DFT results

r²SCAN predicts that Zn(IO3)2 in P21 has a position of the strongest infrared absorption band of 726 1/cm, an absolute infrared intensity of the most intense band of 1333 km/mol, a combined IR intensity of all vibrational modes of 5151 km/mol and a maximum polar-mode LO frequency ω_LO of 824 1/cm.

r²SCAN predicts that monoclinic SrCrO4 has a position of the strongest infrared absorption band of 925 1/cm, an absolute infrared intensity of the most intense band of 766 km/mol, a combined IR intensity of all vibrational modes of 3122 km/mol and a maximum polar-mode LO frequency ω_LO of 1016 1/cm.

PBEsol+U predicts that TiVO4 in C2/m has a position of the strongest infrared absorption band of 471 1/cm, an absolute infrared intensity of the most intense band of 3005 km/mol, a combined IR intensity of all vibrational modes of 11290 km/mol and a maximum polar-mode LO frequency ω_LO of 1010 1/cm.

r²SCAN gives NdAsO4 in I4_1/a a position of the strongest infrared absorption band of 784 1/cm, an absolute infrared intensity of the most intense band of 1678 km/mol, a combined IR intensity of all vibrational modes of 4257 km/mol and a maximum polar-mode LO frequency ω_LO of 890 1/cm.

r²SCAN and HSE06 predicts that Au(BF4)F in P4/n has a position of the strongest infrared absorption band of 1016 1/cm, an absolute infrared intensity of the most intense band of 1924 km/mol, a combined IR intensity of all vibrational modes of 3226 km/mol and a maximum polar-mode LO frequency ω_LO of 1129 1/cm.

r²SCAN gives Sr2NbWN5 in Cmc2_1 a position of the strongest infrared absorption band of 702 1/cm, an absolute infrared intensity of the most intense band of 2511 km/mol, a combined IR intensity of all vibrational modes of 12068 km/mol and a maximum polar-mode LO frequency ω_LO of 951 1/cm.

r²SCAN gives TmCuS2 in Pnma a position of the strongest infrared absorption band of 194 1/cm, an absolute infrared intensity of the most intense band of 492 km/mol, a combined IR intensity of all vibrational modes of 1399 km/mol and a maximum polar-mode LO frequency ω_LO of 373 1/cm.

r²SCAN+rVV10 and r²SCAN gives Sr3In2P4 in Pnnm a position of the strongest infrared absorption band of 244 1/cm, an absolute infrared intensity of the most intense band of 1000 km/mol, a combined IR intensity of all vibrational modes of 4349 km/mol and a maximum polar-mode LO frequency ω_LO of 332 1/cm.